According to HSE06, BaCdAsI (space group P3̄m1, no. 164) has a calculated electronic band gap of 1.21 eV. At the HSE06 level, RaBa₃Ta₂O₉ (space group P3̄c1, no. 165) shows a calculated electronic band gap of 5.05 eV. At the r2SCAN+rVV10 level, Cs2AgYCl6 (space group Fm-3m) shows a calculated electronic band gap of 4.45 eV. According to r2SCAN+rVV10, YBiSe (space group P4/nmm, no. 129) has a calculated electronic band gap of 0.00 eV. According to HSE06, AgTiF₅ (space group Immm, no. 71) has a calculated electronic band gap of 3.37 eV. According to PBEsol, AgAl₄ (space group P3̄m1, no. 164) has a calculated electronic band gap of 0.00 eV. At the DD-RSH-CAM with spin-orbit coupling level, CaPb3F8 (space group Pm-3m) shows a calculated electronic band gap of 7.23 eV. According to r2SCAN+rVV10, RbKPt (space group P4/nmm) has a calculated electronic band gap of 1.47 eV. At the HSE06 level, CsRbPb₂F₆ (space group Amm2, no. 38) shows a calculated electronic band gap of 4.62 eV. According to HSE06, ZnIn2SnTe4 (space group P3m1) has a calculated electronic band gap of 0.51 eV. According to r²SCAN, MoPtAl (space group F-43m) has a calculated electronic band gap of 0.00 eV. According to HSE06, BeNF₇ (space group R3m, no. 160) has a calculated electronic band gap of 5.62 eV.